Simulation summary

CsRe₃O₆F₁₀ (#2) was studied in r2SCAN meta-GGA, where its single-crystal elastic constant C24 equals 2.3 GPa, its single-crystal elastic constant C25 equals -0.3 GPa, its single-crystal elastic constant C26 equals -0.4 GPa, its single-crystal elastic constant C34 equals -0.6 GPa, its single-crystal elastic constant C35 equals -0.9 GPa and its single-crystal elastic constant C36 equals 0.5 GPa.
CuTaO₃ (#148) was studied in r2SCAN meta-GGA (remark: elastically unstable), where its single-crystal elastic constant C15 equals -8.0 GPa.
TiCu2Si2 (I4/mmm) was studied in r2SCAN meta-GGA, where its single-crystal elastic constant C11 equals 194 GPa, its single-crystal elastic constant C12 equals 121 GPa, its single-crystal elastic constant C13 equals 119 GPa, its single-crystal elastic constant C33 equals 268 GPa, its single-crystal elastic constant C44 equals 63.4 GPa and its single-crystal elastic constant C66 equals 72.9 GPa.
Within r2SCAN meta-GGA, La₈Ge₅Se (#82) is found to have a single-crystal elastic constant C16 of 0.1 GPa.
Within r2SCAN meta-GGA, Zr₄Ni₃Pd (#25) is found to have a single-crystal elastic constant C11 of 188 GPa, a single-crystal elastic constant C12 of 132 GPa, a single-crystal elastic constant C13 of 104 GPa, a single-crystal elastic constant C22 of 212 GPa, a single-crystal elastic constant C23 of 124 GPa and a single-crystal elastic constant C33 of 211 GPa.
C₂H₄N₂O₄ (#2) was studied in r2SCAN+rVV10, where its single-crystal elastic constant C11 equals 25.2 GPa, its single-crystal elastic constant C12 equals 18.5 GPa, its single-crystal elastic constant C13 equals 5.1 GPa, its single-crystal elastic constant C22 equals 32.0 GPa, its single-crystal elastic constant C23 equals 4.3 GPa and its single-crystal elastic constant C33 equals 42.0 GPa.
Within r2SCAN+U, ZnNiF₆ (#148) is found to have a single-crystal elastic constant C15 of -9.6 GPa.
Within r2SCAN meta-GGA, Y₃Fe₂Si₄ (#12) is found to have a single-crystal elastic constant C44 of 59.6 GPa, a single-crystal elastic constant C55 of 61.6 GPa, a single-crystal elastic constant C66 of 84.0 GPa, a single-crystal elastic constant C15 of 15.0 GPa, a single-crystal elastic constant C25 of 2.7 GPa and a single-crystal elastic constant C35 of -14.4 GPa.
Ba2Pb3O8 (C2/m) was studied in r2SCAN meta-GGA, where its single-crystal elastic constant C46 equals -1.3 GPa.
Within r2SCAN meta-GGA, Sc₄Ni₂Cu₃ (#164) is found to have a single-crystal elastic constant C11 of 165 GPa, a single-crystal elastic constant C12 of 88.1 GPa, a single-crystal elastic constant C13 of 66.8 GPa, a single-crystal elastic constant C33 of 131 GPa, a single-crystal elastic constant C44 of 19.0 GPa and a single-crystal elastic constant C14 of 2.1 GPa.
Within r2SCAN meta-GGA, MoAs2S (C2/m) is found to have a single-crystal elastic constant C11 of 114 GPa, a single-crystal elastic constant C12 of 27.4 GPa, a single-crystal elastic constant C13 of 28.4 GPa, a single-crystal elastic constant C22 of 154 GPa, a single-crystal elastic constant C23 of 52.0 GPa and a single-crystal elastic constant C33 of 153 GPa.
Zr₂PtGe₂ (#12) was studied in r2SCAN meta-GGA, where its single-crystal elastic constant C11 equals 272 GPa, its single-crystal elastic constant C12 equals 132 GPa, its single-crystal elastic constant C13 equals 90.0 GPa, its single-crystal elastic constant C22 equals 225 GPa, its single-crystal elastic constant C23 equals 124 GPa and its single-crystal elastic constant C33 equals 225 GPa.